Calculated properties

According to transition-state theory on r2SCAN+rVV10, the reaction SiH2* → SiH* + H* (decomposition of an adsorbed fragment; the group's H moves to a surface Si atom that is two bonds from its site) bridging the two atoms of one dimer (Si and Si) on otherwise clean silicon(001)-2×1, strained by +1.5% in-plane (2.44 nm² surface cell) (remark: this method missed its lab check on barriers; the path was followed in a higher electronic state) has a log10(k/s⁻¹) at 400 °C of 4.2, a log10(k/s⁻¹) at 600 °C of 6.2, a log10(k/s⁻¹) at 800 °C of 7.5 and a log10(k/s⁻¹) at 1000 °C of 8.3.